Simulation summary

r²SCAN+rVV10 gives MgIn2Se4 [Fd-3m] a mass per unit volume of 5.26 g cm⁻³, a signed distance to the hull of all other phases (positive above) of 10 meV per atom and an atomization energy per atom of 3.47 eV/atom.
In experiments on AlPO4 (hexagonal, P3121), the density is 2.59 g/cm³ (298 K). r²SCAN+rVV10 gives AlPO4 [I-4] a mass per unit volume of 2.29 g cm⁻³, a signed distance to the hull of all other phases (positive above) of 21 meV per atom and an atomization energy per atom of 5.97 eV/atom.
DFT (r2SCAN) gives Ti4VGe3 [I4/mcm] a mass per unit volume of 6.20 g cm⁻³, a signed distance to the hull of all other phases (positive above) of 20 meV per atom, an atomization energy per atom of 5.08 eV/atom and an electronic density of states at the Fermi level N(EF) of 0.54 per eV per atom.
DFT (r2SCAN) gives Zr4CoPd [I422] a mass per unit volume of 7.59 g cm⁻³, a signed distance to the hull of all other phases (positive above) of 61 meV per atom, an atomization energy per atom of 5.55 eV/atom and an electronic density of states at the Fermi level N(EF) of 1.09 per eV per atom.
r²SCANh predicts that BiCu8In7Se8S8 [C2] has a mass per unit volume of 5.40 g cm⁻³ and a signed distance to the hull of all other phases (positive above) of 28 meV per atom.
r²SCAN+rVV10 gives Sb2Se [P-3m1] a mass per unit volume of 6.15 g cm⁻³, a signed distance to the hull of all other phases (positive above) of 20 meV per atom, an atomization energy per atom of 2.90 eV/atom and an electronic density of states at the Fermi level N(EF) of 0.04 per eV per atom.
DFT (r2SCAN) gives Cd3TeSe2 [Imm2] a mass per unit volume of 5.60 g cm⁻³ and an atomization energy per atom of 2.45 eV/atom.
hybrid DFT (HSE06) predicts that Sr15Cu8CdO24 [C2] has a mass per unit volume of 5.60 g cm⁻³ and a signed distance to the hull of all other phases (positive above) of 13 meV per atom.
DFT (r2SCAN) gives Cd2ZnTe2Se [Imm2] a mass per unit volume of 5.64 g cm⁻³, a signed distance to the hull of all other phases (positive above) of 46 meV per atom and an atomization energy per atom of 2.40 eV/atom.
r²SCAN+rVV10 gives ScTiO [P4/nmm] a mass per unit volume of 4.55 g cm⁻³, a signed distance to the hull of all other phases (positive above) of 17 meV per atom, an atomization energy per atom of 6.15 eV/atom and an electronic density of states at the Fermi level N(EF) of 0.61 per eV per atom.
DFT (r2SCAN) gives BiMg2O4 [Pmna] a mass per unit volume of 5.99 g cm⁻³, a signed distance to the hull of all other phases (positive above) of 112 meV per atom and an atomization energy per atom of 4.50 eV/atom.
DFT (r2SCAN) gives Hf4MoIr3 [I4/mmm] a mass per unit volume of 16.53 g cm⁻³, a signed distance to the hull of all other phases (positive above) of 3 meV per atom, an atomization energy per atom of 7.43 eV/atom and an electronic density of states at the Fermi level N(EF) of 0.34 per eV per atom.
DFT (r2SCAN) predicts that HfZr2N2 [Immm] has a mass per unit volume of 8.96 g cm⁻³, a signed distance to the hull of all other phases (positive above) of 44 meV per atom, an atomization energy per atom of 7.04 eV/atom and an electronic density of states at the Fermi level N(EF) of 0.43 per eV per atom.
HSE06+D3 predicts that Pd8SiSe15O40 [P1] has a mass per unit volume of 4.91 g cm⁻³.
r²SCAN+rVV10 predicts that BaAgInSn2 [I4mm] has a mass per unit volume of 7.04 g cm⁻³, a signed distance to the hull of all other phases (positive above) of 6 meV per atom, an atomization energy per atom of 3.48 eV/atom and an electronic density of states at the Fermi level N(EF) of 0.36 per eV per atom.
DFT (r2SCAN) predicts that Ti3VN2 [Cmcm] has a mass per unit volume of 5.22 g cm⁻³, a signed distance to the hull of all other phases (positive above) of 57 meV per atom, an atomization energy per atom of 6.06 eV/atom and an electronic density of states at the Fermi level N(EF) of 0.50 per eV per atom.